Simulation summary

At the r²SCAN molecular dynamics level, one impact of a neutral 15 eV Ar atom on adsorbate-free GaN(10-10) (incident along the normal, aimed at a point 0.1 Å from the middle of the widest gap between the top atoms, on a line that passes 1.64 Å from N at the top and 1.73 Å from Ga 0.3 Å below the top, slab at 0 K, depths below the host's highest atom, negative above it) (remark: one trajectory, not a mean) shows a depth z of the projectile 64.4 fs into the simulation of -0.22 angstrom, a depth z of the projectile 84 fs into the simulation of -0.83 angstrom, a depth z of the projectile 98.1 fs into the simulation of -1.43 angstrom, a depth z of the projectile 112.1 fs into the simulation of -2.05 angstrom and a depth z of the projectile 126.1 fs into the simulation of -2.69 angstrom.
At the r²SCAN molecular dynamics level, one impact of a neutral 25 eV O atom on pristine (-111) facet of m-HfO₂ (projectile launched perpendicular to the surface, aimed to miss oxygen 1.2 Å deep by 0.80 Å and hafnium 1.2 Å deep by 1.59 Å, 0 K substrate, depths taken from the highest host atom, negative above it) (remark: one trajectory, not a mean) shows a depth z of the projectile 0.5 fs into the simulation of -2.56 angstrom, a depth z of the projectile 4.1 fs into the simulation of -1.93 angstrom, a depth z of the projectile 7.7 fs into the simulation of -1.30 angstrom, a depth z of the projectile 11.3 fs into the simulation of -0.67 angstrom, a depth z of the projectile 15 fs into the simulation of -0.04 angstrom and a depth z of the projectile 18.7 fs into the simulation of 0.58 angstrom.
According to r²SCAN molecular dynamics, one impact of a neutral 35 eV Ar atom on F-passivated 2×1 Si(100) surface with each dimer atom capped by a single F (normal incidence (polar angle 0°), impact parameter 0.1 Å to the highest atom (F), 0.11 Å to F 1.5 Å above the top and 0.60 Å to Si at the top, slab temperature 0 K, depths below the host's topmost atom, negative above) (remark: one trajectory, not a mean) has a depth z of the projectile 1 fs into the simulation of -4.74 angstrom, a depth z of the projectile 6 fs into the simulation of -4.09 angstrom, a depth z of the projectile 11 fs into the simulation of -3.44 angstrom, a depth z of the projectile 16.6 fs into the simulation of -2.80 angstrom, a depth z of the projectile 19.4 fs into the simulation of -2.56 angstrom and a depth z of the projectile 32.2 fs into the simulation of -2.17 angstrom.
At the r²SCAN molecular dynamics level, one impact of a neutral 25 eV F atom on bare TiN(100) (incident along the normal, aimed at a point 0.1 Å from the highest Ti atom, on a line that passes 0.10 Å from Ti 0.2 Å below the top and 0.10 Å from N 2.2 Å below the top, slab at 0 K, depths below the host's highest atom, negative above it) (remark: one trajectory, not a mean) shows a depth z of the projectile 27.9 fs into the simulation of -2.08 angstrom.